- HgPbSSe in R3m: WC volume 30.9 A^3/atom
- Ta5CAs4 in R-3m, at 3 GPa: r²SCAN volume 16.1 A^3/atom